SrAlSi5O2N7 (P1), holes; r²SCAN with spin–orbit coupling; Seebeck coefficient at 900 K and a carrier concentration of 1e+18 cm⁻³: 740 uV/K; Seebeck coefficient at 900 K and a carrier concentration of 1e+19 cm⁻³: 542 uV/K; Seebeck coefficient at 900 K and a carrier concentration of 1e+20 cm⁻³: 345 uV/K; Seebeck coefficient at 900 K and a carrier concentration of 1e+21 cm⁻³: 155 uV/K
FLaS (No. 129), p-type conduction; r²SCAN with spin–orbit coupling; Seebeck coefficient at 900 K and a carrier concentration of 1e+18 cm⁻³: 768 uV/K; Seebeck coefficient at 900 K and a carrier concentration of 1e+19 cm⁻³: 570 uV/K; Seebeck coefficient at 900 K and a carrier concentration of 1e+20 cm⁻³: 374 uV/K; Seebeck coefficient at 900 K and a carrier concentration of 1e+21 cm⁻³: 196 uV/K
Ba2Bi2O7 (Imma), electrons; HSE06 with spin–orbit coupling; Seebeck coefficient at 900 K and a carrier concentration of 1e+18 cm⁻³: -497 uV/K; Seebeck coefficient at 900 K and a carrier concentration of 1e+19 cm⁻³: -302 uV/K; Seebeck coefficient at 900 K and a carrier concentration of 1e+20 cm⁻³: -129 uV/K
C3H8CaNO7P (P21), holes; r²SCAN with spin–orbit coupling (remark: The holes are so heavy that they may hop rather than move in bands, which the calculation assumes); Seebeck coefficient at 900 K and a carrier concentration of 1e+18 cm⁻³: 811 uV/K; Seebeck coefficient at 900 K and a carrier concentration of 1e+19 cm⁻³: 612 uV/K; Seebeck coefficient at 900 K and a carrier concentration of 1e+20 cm⁻³: 414 uV/K; Seebeck coefficient at 900 K and a carrier concentration of 1e+21 cm⁻³: 212 uV/K
barium lead uranium oxide (Ba2PbUO6) (No. 225), mobile electrons; r²SCAN with spin–orbit coupling (remark: The undoped crystal's own electrons and holes change the coefficient by 10 μV/K or more up to 10¹⁹ per cm³ at 600 K and up to 10²⁰ at 900 K, and the second set's often at heavier doping and lower temperature too. Those values, of which some even have their sign reversed, hang on the gap, and on giving electrons and holes the same relaxation time. r2SCAN usually makes a gap too narrow. HSE06 gives these bands a gap of 2.46 eV; The electrons are so heavy that they may hop rather than move in bands, which the calculation assumes); Seebeck coefficient at 900 K and a carrier concentration of 1e+18 cm⁻³: 716 uV/K; Seebeck coefficient at 900 K and a carrier concentration of 1e+19 cm⁻³: 780 uV/K; Seebeck coefficient at 900 K and a carrier concentration of 1e+20 cm⁻³: 107 uV/K; Seebeck coefficient at 900 K and a carrier concentration of 1e+21 cm⁻³: -217 uV/K
Ba2SSe3Si (No. 11), mobile electrons; r²SCAN with spin–orbit coupling; Seebeck coefficient at 900 K and a carrier concentration of 1e+18 cm⁻³: -690 uV/K; Seebeck coefficient at 900 K and a carrier concentration of 1e+19 cm⁻³: -492 uV/K; Seebeck coefficient at 900 K and a carrier concentration of 1e+20 cm⁻³: -298 uV/K; Seebeck coefficient at 900 K and a carrier concentration of 1e+21 cm⁻³: -130 uV/K
Mg4N12P6Te (No. 217), p-type conduction; r²SCAN with spin–orbit coupling; Seebeck coefficient at 900 K and a carrier concentration of 1e+18 cm⁻³: 782 uV/K; Seebeck coefficient at 900 K and a carrier concentration of 1e+19 cm⁻³: 584 uV/K; Seebeck coefficient at 900 K and a carrier concentration of 1e+20 cm⁻³: 385 uV/K; Seebeck coefficient at 900 K and a carrier concentration of 1e+21 cm⁻³: 187 uV/K
Ag5PS4Te2 (No. 38), mobile electrons; HSE06 with spin–orbit coupling; Seebeck coefficient at 900 K and a carrier concentration of 1e+18 cm⁻³: -31 uV/K; Seebeck coefficient at 900 K and a carrier concentration of 1e+19 cm⁻³: -41 uV/K; Seebeck coefficient at 900 K and a carrier concentration of 1e+20 cm⁻³: -102 uV/K; Seebeck coefficient at 900 K and a carrier concentration of 1e+21 cm⁻³: -6 uV/K